First-principles data

Compound; Symmetry; Theory; Formation energy [eV/atom]; measured
AgNO3·H2O; C2; r2SCAN; -0.56; -
GaAlSb2; Pmc21; r2SCAN+rVV10; -0.21; -
CaPb2As2; R-3m; rev-vdW-DF2; -0.54; -
LuAsSe; P4/nmm; rev-vdW-DF2; -1.38; -
KHgSbSe3; P213; r2SCAN+rVV10; -0.58; -
Ca2PdSiC6; P-6m2; PBEsol; -0.35; -
K7Li3Au2; Amm2; r2SCAN; -0.14; -
IrO2; P42/mnm; vdW-DF3-opt2; -0.97; formation enthalpy = -57.4 kcal/mol (298 K)